Computed values

[r²SCAN] MgBa5 in C2/m, (100) facet, 13.6 Å film: average nearest-neighbor distance = 3.837 Å, film thickness measured between the outermost atomic centers = 11.45 Å, closest atom–atom distance = 3.681 Å
[GGA-PBEsol] AlY3C3 in Pmma: DOS within ~0.4 eV of EF = 0.313 states/eV per atom
[r²SCAN] AlPt6Mg in P4/mmm, neutral Mg-on-Pt antisite defect (Mg(Pt)) (next to 4 Al and 8 Pt), 32-atom cell, from the pure elements: ΔEf = -1.0 eV
[LDA] InCu3Au in Imma, (001) facet, 6.4 Å film: DOS within ~0.2 eV of EF = 0.295 states/eV per atom